| crystal | system | functional | remark | result |
|---|---|---|---|---|
| hydroxylated (101) face of α-cristobalite (SiO2) bearing 4.9 Q³ silanols per nm² | etch step (*O)SiF(CH3)2 + H2O(g) → *OH + SiF(CH3)2(OH)(g) (H2O breaking the last Si-O back bond), 1.63 nm² cell | rev-vdW-DF2//r2SCAN+rVV10 | not checked against measurements | adsorption energy before reaction (negative if bound) -0.63 eV; reaction energy (from the separated reactants to the separated products) 0.42 eV; reaction energy (from the separated reactants to the adsorbed products, before desorption) -0.35 eV; desorption energy of the gaseous product 0.77 eV |
| rock-salt magnesium oxide | Au substituting for Mg, charge +1, spin 1, about Oh symmetry, nucleus: Mg with 6 O at 2.06 to 2.10 Å, 4.26 Å from the atom with the most spin, mean of 6 alike | r2SCAN on HSE06 geometries | - | quadrupole coupling eQVzz/h of ²⁵Mg 0.27 MHz; net spin on the atom (in its Voronoi cell) 0.010 electrons |
| a-InGaO (In:Ga = 1:1) | Ga atom (bonded to 4 O at 1.82 to 1.91 Å) (the 3rd highest in coupling of 3 such), defect-free, quenched sample 6 | LAK on r2SCAN geometries | such values missed their lab check; a learned potential made the glass | quadrupole coupling C_Q of ⁷¹Ga -11.9 MHz |
| TiN(111), with a full layer of NH in the places of the next N | one impact of a neutral 25 eV Ar atom, incident along the normal, on a line that passes 1.44 Å from H 1.0 Å above the top and 1.54 Å from H 1.0 Å above the top, slab at 0 K, at the moment of the greatest force on the projectile | r2SCAN+rVV10 on r2SCAN geometries | not checked against measurements; one trajectory, not a mean | potential energy (relative to the slab at rest and the projectile far away) 16.71 eV |